Simulation summary

Within PBEsol, the (10-10) surface of wurtzite SiGe in P63mc (10.2 Å film, hydrogen-capped) is found to have a distance between the slab's top and bottom atomic planes, not counting H of 7.836 Å and a shortest distance between non-H atoms of 2.391 Å. Within PBEsol, the (001) surface of diamond-cubic Ge in Fd-3m (17.1 Å film, hydrogen-capped) is found to have a distance between the slab's top and bottom atomic planes, not counting H of 15.49 Å and a shortest distance between non-H atoms of 2.435 Å. a (11-20)-oriented SnSi3 surface in R3m, No. 160 (10.2 Å thick hydrogen-passivated film) was studied in PBE, where its distance between the slab's top and bottom atomic planes, not counting H equals 8.456 Å and its shortest distance between non-H atoms equals 2.363 Å. a (10-10)-oriented hexagonal diamond Si surface in P63/mmc, No. 194 (10.0 Å thick hydrogen-passivated film) was studied in PBEsol, where its distance between the slab's top and bottom atomic planes, not counting H equals 7.682 Å and its shortest distance between non-H atoms equals 2.343 Å. Within PBE, a (100)-oriented GeSi3 surface in C2, No. 5 (6.7 Å thick hydrogen-passivated film) is found to have a distance between the slab's top and bottom atomic planes, not counting H of 4.653 Å and a shortest distance between non-H atoms of 2.312 Å. a (110)-oriented SnGe surface in F-43m, No. 216 (4.3 Å thick hydrogen-passivated film) was studied in PBEsol, where its distance between the slab's top and bottom atomic planes, not counting H equals 2.107 Å and its shortest distance between non-H atoms equals 2.607 Å. a (110)-oriented zinc-blende SiSn surface (6.4 Å thick hydrogen-passivated film) was studied in PBEsol, where its distance between the slab's top and bottom atomic planes, not counting H equals 4.184 Å and its shortest distance between non-H atoms equals 2.578 Å. Within PBEsol, the (100) surface of SnSi2 in Imma (4.0 Å film, hydrogen-capped) is found to have a distance between the slab's top and bottom atomic planes, not counting H of 2.224 Å and a shortest distance between non-H atoms of 2.336 Å. Within PBEsol, a (11-20)-oriented Ge5Sn surface in P3m1, No. 156 (6.2 Å thick hydrogen-passivated film) is found to have a distance between the slab's top and bottom atomic planes, not counting H of 4.308 Å and a shortest distance between non-H atoms of 2.445 Å. a (111)-oriented C surface in Fd-3m, No. 227 (6.2 Å thick hydrogen-passivated film) was studied in PBEsol, where its distance between the slab's top and bottom atomic planes, not counting H equals 4.577 Å and its shortest distance between non-H atoms equals 1.531 Å. Within PBEsol, the (110) surface of 3C-SiC in F-43m (9.2 Å film, hydrogen-capped) is found to have a distance between the slab's top and bottom atomic planes, not counting H of 7.695 Å and a shortest distance between non-H atoms of 1.871 Å. a (100)-oriented SnGeSi surface in C2/m, No. 12 (12.4 Å thick hydrogen-passivated film) was studied in PBEsol, where its distance between the slab's top and bottom atomic planes, not counting H equals 10.16 Å and its shortest distance between non-H atoms equals 2.390 Å. a (100)-oriented Ge2Si surface in Imma, No. 74 (5.9 Å thick hydrogen-passivated film) was studied in r2SCAN, where its distance between the slab's top and bottom atomic planes, not counting H equals 3.920 Å and its shortest distance between non-H atoms equals 2.343 Å. a (11-20)-oriented SnGeSi4 surface in P3m1, No. 156 (8.1 Å thick hydrogen-passivated film) was studied in r2SCAN, where its distance between the slab's top and bottom atomic planes, not counting H equals 6.367 Å and its shortest distance between non-H atoms equals 2.339 Å.